PBEsol on rescaled r2SCAN geometries gives the point defect C_i in Si2Ti (space group Fddd, no. 70) (lowest-energy site, C coordinated by 4 Si, C from CH4 with H2 released) (remark: not checked against measurements) an E_sol (no ZPE) of 3.21 eV and an energy of dissolution (r2SCAN ZPVE included) of 2.64 eV.
HSE06 on r2SCAN geometries gives an excess Rh atom in non-crystalline Al2O3 (defect charge 0, energetically preferred site of each cell, arithmetic mean over cells) (remark: not checked against measurements; a learned potential made the glass) an E_sol (ref. free Rh atom) of -1.56 eV.
r2SCAN+rVV10 on r2SCAN geometries gives an extra Al atom in borophosphosilicate glass with three B and two P to 14 Si (charge +1, Fermi level at mid-gap, mean over cells' lowest sites) (remark: not checked against measurements; the glass is a bond-switching model) an incorporation energy with respect to bulk Al of -1.99 eV and an E_sol (ref. free Al atom) of -5.73 eV.
r²SCAN gives the point defect Fe_Cu in Cu (space group Fm-3m, no. 225) (remark: not checked against measurements) an E_sol(Fe) vs. bulk Fe of 0.71 eV.
rev-vdW-DF2 on r2SCAN+rVV10 geometries predicts that one H2O molecule in amorphous Y2O3 (at one cell's lowest site, centred 2.21 Å from the nearest atom of the undisturbed glass, closest contact H to O 1.43 Å) (remark: not checked against measurements; a learned potential made the glass; for the intact gas, which may also react with the glass) has a solution energy (relative to the free gas, negative if bound) of -0.96 eV.
r2SCAN+rVV10 predicts that one Kr atom in a-SiN:H with 20 at.% H (Si44N62H26 model) (lowest-energy solute site in one amorphous cell, centred 2.19 Å from the nearest atom of the solute-free host, minimum solute–host separation r(Kr–H) = 2.49 Å) (remark: not checked against measurements; the glass is a bond-switching model) has a solution energy (relative to the free gas, negative if bound) of 0.46 eV and a zero-point vibrational energy (ZPVE) correction to the solution energy of 0.02 eV.
r2SCAN+rVV10 gives one Ar atom in amorphous TiO2 (at one cell's lowest site, centred 2.5 Å from the nearest atom of the undisturbed glass, closest contact Ar to O 2.78 Å) (remark: not checked against measurements; a learned potential made the glass) a solution energy (relative to the free gas, negative if bound) of 0.38 eV and a zero-point vibrational energy (ZPVE) correction to the solution energy of 0.03 eV.
optB86b-vdW on r2SCAN geometries predicts that the point defect Ru_N in AlN2Ti (space group I41/amd, no. 141) (alloy with an ordered atomic arrangement) (remark: not checked against measurements) has an E_sol(Ru) vs. bulk Ru and N2 of 9.03 eV.
RPBE on r2SCAN geometries gives the point defect Si_Rh in Rh (space group Fm-3m, no. 225) (remark: not checked against measurements) an E_sol(Si) vs. bulk Si of -1.30 eV.
PBEsol on r2SCAN geometries predicts that an extra Li atom in borosilicate glass with four B to 15 Si (defect charge +1, EF at mid-gap, mean over cells (lowest-energy site in each)) (remark: not checked against measurements; the glass is a bond-switching model) has an incorporation energy with respect to bulk Li of -1.56 eV and an E_sol (ref. free Li atom) of -3.23 eV.
PBE0-D3(BJ) on r2SCAN+rVV10 geometries gives one N2 molecule in reduced-density amorphous SiO2 (lowest-energy solute site in one amorphous cell, centred 3.29 Å from the nearest atom of the solute-free host, minimum solute–host separation r(N–O) = 3.29 Å) (remark: not checked against measurements; the glass is a bond-switching model) a solution energy (relative to the free gas, negative if bound) of -0.26 eV.
HSE06 on r2SCAN geometries gives an extra Zn atom in amorphous sp²-bonded BN (charge +1, Fermi level at mid-gap, mean over cells' lowest sites) (remark: not checked against measurements; the glass is a bond-switching model; the glass settled further in some cells) an E_sol (ref. free Zn atom) of -0.41 eV.
rev-vdW-DF2 on r2SCAN+rVV10 geometries gives one N2 molecule in a-SiCN:H (39 at.% H, Si36N22C28H54) (lowest-energy solute site in one amorphous cell, centred 2.2 Å from the nearest atom of the solute-free host, minimum solute–host separation r(N–H) = 2.47 Å) (remark: not checked against measurements; the glass is a bond-switching model) a solution energy (relative to the free gas, negative if bound) of -0.07 eV.
RPBE on r2SCAN geometries gives Au on Al's site in NiAl (space group Pm-3m) (rich limits set by the pure elements or spontaneous vacancies, ignoring other compounds) (remark: not checked against measurements) a solution energy of Au under Ni-rich conditions, relative to bulk Au of 0.04 eV and a solution energy of Au under Al-rich conditions, relative to bulk Au of 1.08 eV.
PBEsol on r2SCAN geometries predicts that the point defect Sn_Si in Si2W (space group I4/mmm, no. 139) (chemical potentials bounded by the elemental phases or spontaneous vacancy formation, competing compounds not considered) (remark: not checked against measurements; may not be converged with the cell's size) has a solution energy of Sn under W-rich conditions, relative to bulk Sn of 1.66 eV and a solution energy of Sn under Si-rich conditions, relative to bulk Sn of 2.33 eV.
RPBE on r2SCAN geometries gives Ru on Ti's site in TiN (space group Fm-3m) (rich limits set by the pure elements or spontaneous vacancies, ignoring other compounds) (remark: not checked against measurements) a solution energy of Ru under Ti-rich conditions, relative to bulk Ru of 3.78 eV and a solution energy of Ru under N-rich conditions, relative to bulk Ru of 2.02 eV.